Computed values

Formula & Symmetry & System & measured & Method & Remark & Result \\
\hline
PbSb$_{2}$O$_{6}$ & R-3m & P = 3 GPa & - & DFT (PBE) & doubtful & directional harmonic mean hole mass ⟨1/m$_{h}$*⟩⁻¹ 6.695 mₑ \\
bcc Fe & - & - & saturation moment per atom 2.22 μB (bulk) & LDA (VWN) & - & net magnetic moment μ 2.08 μB/atom \\